DFT results

At the r2SCAN-D4//ωB97X-V level, gaseous RuH(OH)Cl4 (remark: the singlet is spin-contaminated, so the true gap may be twice this; a structure keeps a stray imaginary mode; spin-contaminated; a species has a lower, rearranged form) shows a relative energy of the singlet (triplet taken as zero) of 18.0 kJ mol⁻¹.

According to PBE0-D3(BJ)//ωB97X-D3(BJ), gaseous Mo(EtCp)2 (remark: the singlet is spin-contaminated, so the true gap may be twice this) has a relative energy of the singlet (triplet taken as zero) of 30.3 kJ mol⁻¹.